Task: estimate the ωB97M-V//ωB97X-D3(BJ) result for the gas-phase ion-pair formation e⁻ + Mn(allyl)2 → Mn(allyl)⁺ + allyl⁻ + e⁻ (remark: not checked against measurements; a ground state's spin is unsure).
Answer: thermodynamic energy threshold E_thr at 0 K 8.38 eV

Task: estimate the r²SCAN-D4//ωB97X-D3(BJ) result for the gas-phase ion-pair formation e⁻ + GaMe(Me-amd) → Ga(Me-amd)⁺ + CH3⁻ + e⁻ (Me-amd: N,N'-dimethylacetamidinato) (remark: not checked against measurements).
Answer: thermodynamic energy threshold E_thr at 0 K 8.58 eV

Task: estimate the PBE0-D3(BJ)//ωB97X-D3(BJ) result for the gas-phase dissociative electron attachment e⁻ + HfCl2 → HfCl + Cl⁻ (remark: not checked against measurements).
Answer: thermodynamic energy threshold E_thr at 0 K 1.73 eV

Q: What does ωB97M-V//ωB97X-D3(BJ) give for the gas-phase dissociative electron attachment e⁻ + ZrCl3(NHtBu) → ZrCl3 + NHtBu⁻ (remark: not checked against measurements)?
A: The thermodynamic energy threshold E_thr at 0 K is 3.41 eV.